crystal  system  method  remark  O K-edge onset energy (σ = 0.25 Mb) [eV]  E_centroid (O K-edge XAS, 528–548 eV) [eV]  X-ray absorption peak energy E_p (O K edge, 1st of 3 peaks) [eV]  O K-edge NEXAFS peak energy (2nd peak out of 3) [eV]  O K-edge absorption peak energy (3rd of 3 peaks) [eV]
a-InGaZnO4 (low density, 4.75 g/cc)  O atom (neighbours Zn at 1.90 Å (which has 3 O), Ga at 1.94 Å (4 O), Zn at 1.98 Å (4 O), In at 2.48 Å (6 O)), pristine structure from quench run 2, 1 eV line broadening, absolute energy scale set by the measured peak of ZnO  LAK with a full core hole on r2SCAN geometries  such values missed their lab check; a learned potential made the glass  532.13  538.29  534.4  536.6  545.4